Computed values

Crystal; Symmetry; Theory; Result
C10H8CdN2O4S; P-421m; r²SCAN+rVV10; "avg. Bader charge (N) -1.31 e; avg. Bader charge (H) 0.10 e; avg. Bader charge (Cd) 1.41 e; avg. Bader charge (C) 0.20 e; avg. Bader charge (O) -1.42 e; avg. Bader charge (S) 4.08 e"
U2CeCs2Se6; C2/m; r²SCAN+rVV10; "avg. Bader charge (Cs) 0.80 e; avg. Bader charge (Ce) 1.80 e; avg. Bader charge (U) 1.93 e; avg. Bader charge (Se) -1.21 e"